DFT results

formula, space group, method, remark, formation energy per atom [eV/atom]
tin zinc sulfide Sn3ZnS4, P3m1, TPSS, doubtful: it includes the strain energy of another functional's geometry, -0.42